- fcc copper(100) with a tetragonal Zr₃GeO₈(001) overlayer: r2SCAN+rVV10 (remark: this method missed its lab check) static permittivity of the film along the normal 15.7
- I-42d SiO2(100) on monolayer MoSe2: r2SCAN+rVV10 (remark: this method missed its lab check) static permittivity of the film along the normal 3.79
- fcc gold(100) with an orthorhombic strontium zirconate (010) overlayer: r2SCAN+rVV10 (remark: it rests on a soft mode; this method missed its lab check) static permittivity of the film along the normal 34.4
- graphene with a rhombohedral yttrium oxyfluoride (0001) overlayer: r2SCAN+rVV10 (remark: this method missed its lab check) static permittivity of the film along the normal 11.3